According to ωB97X-D3(BJ), gaseous Ru(PMe3)⁺ (quartet, cation of: (trimethylphosphine)ruthenium) has a Ru–P interatomic distance of 2.295 Å.